First-principles data

At the r²SCAN level, a slab cut parallel to the (10-11) plane of rubidium hafnium chloride (approx. thickness: 12 Å, orientation: {111} (parent cubic basis), substitution: K for outermost Rb) (remark: doubtful: the cells may differ in a second way, such as a distortion that only some of them made, so their differences needn't come from the stated change) shows a conduction band minimum below the vacuum level of 2.79 eV. At the r²SCAN+rVV10 level, O substituting for F (site 6 of 6) in a sheet of CuV2F12 (2.08% O) (remark: doubtful) shows a conduction band minimum below the vacuum level of 7.91 eV.